* Nb3Te4 (P6_3/m), (0001) surface, 5.5 Å thick: DFT-PBE mean distance to the nearest neighbour 2.736 Å, distance between the film's outermost nuclei 4.247 Å, shortest distance between two atoms 2.650 Å
* orthorhombic SrSnO3 (Pnma), (100) surface, 8.7 Å thick: DFT-PBE mean distance to the nearest neighbour 2.131 Å, distance between the film's outermost nuclei 7.931 Å, shortest distance between two atoms 1.967 Å
* PtPd3Ni2Si3 (Amm2), (010) surface, 5.3 Å film: DFT-PBEsol mean distance to the nearest neighbour 2.308 Å, distance between the film's outermost nuclei 4.119 Å, shortest distance between two atoms 2.241 Å
* SiPb (P63mc), (10-10) surface, 7.7 Å film: DFT-PBE mean distance to the nearest neighbour 2.696 Å, distance between the film's outermost nuclei 5.783 Å, shortest distance between two atoms 2.666 Å
* InGa5Se4S2 (Cm), 2D sheet, number of layers: 2: PBE+D3(BJ) mean distance to the nearest neighbour 2.432 Å, height between the outermost atoms 13.04 Å, mean spacing of the layers 7.968 Å
* MgCO3 (Pnma), (110) surface, 9.4 Å thick: DFT-PBE mean distance to the nearest neighbour 1.440 Å, distance between the film's outermost nuclei 9.098 Å, shortest distance between two atoms 1.259 Å
* D022-TiGa3 (I4/mmm), (100) surface, 3.8 Å film: DFT-PBE mean distance to the nearest neighbour 2.645 Å, distance between the film's outermost nuclei 2.142 Å, shortest distance between two atoms 2.615 Å
* Cu2MnSn (Ama2), (100) surface, 8.5 Å thick: DFT-PBEsol (remark: not the ground state) mean distance to the nearest neighbour 2.606 Å, distance between the film's outermost nuclei 6.856 Å, shortest distance between two atoms 2.547 Å
* Mg3Zn2O5 (I4/mmm), (110) surface, 6.4 Å thick: DFT-PBE mean distance to the nearest neighbour 2.123 Å, distance between the film's outermost nuclei 4.407 Å, shortest distance between two atoms 2.093 Å
* Ga2Al2Sb3As (R3m), (11-20) surface, 8.7 Å thick: DFT-PBE mean distance to the nearest neighbour 2.600 Å, distance between the film's outermost nuclei 7.249 Å, shortest distance between two atoms 2.449 Å
* AuIn (P4/mmm), (110) surface, 13.4 Å thick: DFT-PBE mean distance to the nearest neighbour 2.977 Å, distance between the film's outermost nuclei 10.74 Å, shortest distance between two atoms 2.977 Å
* RuSn2 (I4/mcm), (101) surface, 6.4 Å thick: DFT-PBEsol mean distance to the nearest neighbour 2.672 Å, distance between the film's outermost nuclei 4.979 Å, shortest distance between two atoms 2.636 Å
* Zr2PtNiSn2 (R3m), (11-20) surface, 6.7 Å thick: DFT-PBE mean distance to the nearest neighbour 2.630 Å, distance between the film's outermost nuclei 4.863 Å, shortest distance between two atoms 2.554 Å
* Mn2Fe3 (C2/m), (001) surface, 13.3 Å thick: DFT-PBEsol mean distance to the nearest neighbour 2.387 Å, distance between the film's outermost nuclei 12.42 Å, shortest distance between two atoms 2.369 Å
* Sb2S3 (R-3m), 2D sheet, number of layers: 2: PBE+D3(BJ) mean distance to the nearest neighbour 2.704 Å, height between the outermost atoms 15.58 Å, mean spacing of the layers 9.090 Å
* CoAl3 (P4/mmm), (110) surface, 7.8 Å thick: DFT-PBE mean distance to the nearest neighbour 2.521 Å, distance between the film's outermost nuclei 6.076 Å, shortest distance between two atoms 2.402 Å
* Al2CTe (R3m), (11-20) surface, 9.1 Å film: DFT-PBEsol mean distance to the nearest neighbour 2.104 Å, distance between the film's outermost nuclei 8.451 Å, shortest distance between two atoms 1.855 Å
* MgCdTe2 (P3m1), (11-20) surface, 9.2 Å thick: DFT-PBEsol mean distance to the nearest neighbour 2.746 Å, distance between the film's outermost nuclei 7.301 Å, shortest distance between two atoms 2.722 Å
* zinc-blende CdSe (F-43m), (110) surface, 10.9 Å film: DFT (r2SCAN) mean distance to the nearest neighbour 2.617 Å, distance between the film's outermost nuclei 9.043 Å, shortest distance between two atoms 2.588 Å
* In2SeS (R3m), sheet, 2 layers: r2SCAN+D3(BJ) mean distance to the nearest neighbour 2.583 Å, height between the outermost atoms 13.42 Å, mean spacing of the layers 8.104 Å
* SnPt2S2Se4 (C2), 2D sheet, 1L: r2SCAN+D3(BJ) mean distance to the nearest neighbour 2.465 Å, height between the outermost atoms 2.890 Å, lattice constant a 6.345 Å, lattice constant b 11.01 Å
* LiCoAs (P4/nmm), (100) surface, 7.5 Å thick: DFT-PBE mean distance to the nearest neighbour 2.412 Å, distance between the film's outermost nuclei 5.988 Å, shortest distance between two atoms 2.249 Å
* NbMn (R-3m), (10-10) surface, 4.3 Å thick: DFT-PBE (remark: doubtful) mean distance to the nearest neighbour 2.370 Å, distance between the film's outermost nuclei 3.920 Å, shortest distance between two atoms 2.306 Å
* CuS2 (Pnnm), (100) surface, 4.7 Å thick: DFT-PBE mean distance to the nearest neighbour 2.130 Å, distance between the film's outermost nuclei 4.119 Å, shortest distance between two atoms 2.049 Å
* PdAs2 (I4/mmm), 2D sheet, number of layers: 3: PBE+D3(BJ) mean distance to the nearest neighbour 2.704 Å, height between the outermost atoms 15.26 Å, mean spacing of the layers 5.886 Å
* CdCoTe2 (R3m), (11-20) surface, 6.4 Å thick: DFT-PBEsol (remark: not the ground state; doubtful) mean distance to the nearest neighbour 2.537 Å, shortest distance between two atoms 2.204 Å
* MoP (P63/mmc), (10-10) surface, 5.5 Å film: DFT-PBEsol mean distance to the nearest neighbour 2.397 Å, distance between the film's outermost nuclei 4.690 Å, shortest distance between two atoms 2.371 Å
* InAlP2 (Pmc2_1), (010) surface, 13.8 Å thick: DFT-PBEsol mean distance to the nearest neighbour 2.411 Å, distance between the film's outermost nuclei 11.86 Å, shortest distance between two atoms 2.384 Å
* WTeS (C2/m), 2D sheet, number of layers: 2: PBE+D3(BJ) mean distance to the nearest neighbour 2.506 Å, height between the outermost atoms 10.54 Å, mean spacing of the layers 6.627 Å
* Cs4NF (C2/m), (010) surface, 6.8 Å thick: DFT-PBE mean distance to the nearest neighbour 2.696 Å, distance between the film's outermost nuclei 5.120 Å, shortest distance between two atoms 1.187 Å
* PdNiSi2 (Pmn21), (010) surface, 5.4 Å film: DFT-PBEsol mean distance to the nearest neighbour 2.332 Å, distance between the film's outermost nuclei 4.225 Å, shortest distance between two atoms 2.266 Å
* D019 Zr3Al, (0001) surface, 5.0 Å thick: DFT (r2SCAN) mean distance to the nearest neighbour 2.929 Å, distance between the film's outermost nuclei 2.366 Å, shortest distance between two atoms 2.929 Å